{"formula": "single Rh adatom on bare CoSi2(111), ending in a Si-Co-Si trilayer", "xc": "r2SCAN+rVV10", "remark": "this method missed its lab check on metal adatoms", "energy of adsorption from the free atom (negative for stable adsorption) [eV]": -6.665}